DFT results

Cu2InBi2 [P21/m] / DFT (r2SCAN) (remark: doubtful: it includes the strain energy of another functional's geometry) / formation energy 0.15 eV/atom
Al2In3N2P3 [R3m] / DFT (r2SCAN) / formation energy -0.38 eV/atom